First-principles data

Calculations on ordered YMg<sub>0.5</sub>Zn<sub>0.5</sub> (P4/mmm) with DFT (r2SCAN) yield a nearest-neighbour Y–Mg distance of 3.19 Å and a nearest-neighbour Y–Zn distance of 3.19 Å. Calculations on UCdTl<sub>2</sub>Br<sub>8</sub> (P2/m) with r2SCAN+U shifted to the HSE06 gap yield a refractive index at 589 nm for light polarized at 42° to a of 1.92, a refractive index n along [010] at λ = 589 nm of 1.98 and a n(589 nm) at 45° from c of 2.06.